DFT results

| Formula | Space group | System | Functional | Result |
|---|---|---|---|---|
| alpha-Zr | - | spin-orbit: if heavy | phonons alone in r²SCAN, at 300 K | r2SCAN electron-phonon resistivity at room temperature, SOC-corrected where applicable 42.15 uOhm cm; r2SCAN electron mean free path at room temperature, including any spin-orbit correction 3.9 nm |
| monoclinic Y₃C | C2/m, monoclinic | spin-orbit: if heavy | phonons alone in r²SCAN, at 300 K | r2SCAN electron-phonon resistivity at room temperature, SOC-corrected where applicable 152.88 uOhm cm; r2SCAN electron mean free path at room temperature, including any spin-orbit correction 1.6 nm |
| cubic NbZr₃C₄ | Pm3̄m, cubic | spin-orbit: if heavy | phonons alone in r²SCAN, at 300 K | r2SCAN electron-phonon resistivity at room temperature, SOC-corrected where applicable 23.29 uOhm cm; r2SCAN electron mean free path at room temperature, including any spin-orbit correction 7.2 nm |
| orthorhombic LaGe | Pnma, orthorhombic | spin-orbit: if heavy | phonons alone in r²SCAN, at 300 K | r2SCAN electron-phonon resistivity at room temperature, SOC-corrected where applicable 80.17 uOhm cm; r2SCAN electron mean free path at room temperature, including any spin-orbit correction 2.8 nm |
| LuCu4Be | P-6m2 | spin-orbit: if heavy | the Boltzmann equation for a metal (on r²SCAN's electron-phonon coupling, with PBEsol's spin-orbit correction) | r2SCAN electron-phonon resistivity at room temperature, SOC-corrected where applicable 15.16 uOhm cm; electrical resistivity due to phonon scattering at room temperature in the direction of highest conductivity (r²SCAN plus any spin-orbit coupling correction) 12.43 uOhm cm; resistivity anisotropy ρ_max/ρ_min (r2SCAN, with any spin-orbit correction) 1.37; 300 K mean free path of conduction electrons 6.02 nm; Drude relaxation time at room temperature (r2SCAN, with any spin-orbit correction) 8.0 fs; line resistivity at 8 nm linewidth and 300 K (square cross-section, r2SCAN with any spin-orbit coupling correction) 17.8 uOhm cm |
| Hf4TiC5 | R-3m | spin-orbit: if heavy | the Boltzmann equation for a metal (on r²SCAN's electron-phonon coupling, with PBEsol's spin-orbit correction) | r2SCAN electron-phonon resistivity at room temperature, SOC-corrected where applicable 16.22 uOhm cm; electrical resistivity due to phonon scattering at room temperature in the direction of highest conductivity (r²SCAN plus any spin-orbit coupling correction) 15.98 uOhm cm; resistivity anisotropy ρ_max/ρ_min (r2SCAN, with any spin-orbit correction) 1.05; r2SCAN electron mean free path at room temperature, including any spin-orbit correction 21.2 nm; Drude relaxation time at room temperature 25.66 fs; line resistivity at 8 nm linewidth and 300 K (square cross-section, r2SCAN with any spin-orbit coupling correction) 55.5 uOhm cm |